DFT results

With r2SCAN+rVV10, we obtain for the band of the symmetric Si-C stretch of CH3 bonded to Si (mixed with the motion of the slab's own bonds; symmetric Si-O stretch of O bonded to two Si; one mode per cell) at the reacting site after the step O-H* + SiMe3(NMe2) → O-SiMe2(NMe2)* + CH4 on amorphous SiO2 with a surface OH density of 4.1 nm⁻² (1.5 nm² cell) (remark: such values missed their lab check in r2SCAN+rVV10; one small patch, and a learned potential made the glass; noisy force constants; the product may have lower forms; less sure, as it couples to atoms that were held) a ν̃_harm of 728 cm⁻¹.
Calculations on the band of the symmetric N-H stretch of hydrogen-bonded NH2 bonded to Si (one mode per cell) at the reacting site after the step N-H* + SiMe3(NMe2) → N-SiMe3* + HNMe2 on β-Si3N4(10-10) with NH2 and NH coverages of 4.5 and 4.5 nm⁻² (1.3 nm² cell) with r2SCAN+rVV10 (remark: such values missed their lab check in r2SCAN+rVV10; the product may have lower forms) yield a ν̃_harm of 3431 cm⁻¹ and a harmonic wavenumber after deuteration (H → D) of 2486 cm⁻¹.